Simulation summary

## V7NbZn16Bi8O48 (#1)
r2SCAN meta-GGA results
bulk modulus B: 81 GPa

## Cu2C3S3 (P-1)
r2SCAN+rVV10 results
bulk modulus B: 68 GPa

## ZrGd3O (#221)
r2SCAN meta-GGA results
bulk modulus B: 64 GPa

## Au7PS6 (#198)
r2SCAN meta-GGA results
bulk modulus B: 8 GPa